Calculated properties

Task: estimate the r²SCAN result for the V_Ta–H complex in Ta5N6 in P63/mcm (the lowest of the inequivalent Ta sites, H next to 1 N) (remark: the real crystal is probably full of vacancies, unlike this ideal one).
Answer: closest H-N contact 1.04 Å, d(H–nearest occupied ideal N site) 1.04 Å and H displacement from the center of the nearest Ta vacancy 1.5 Å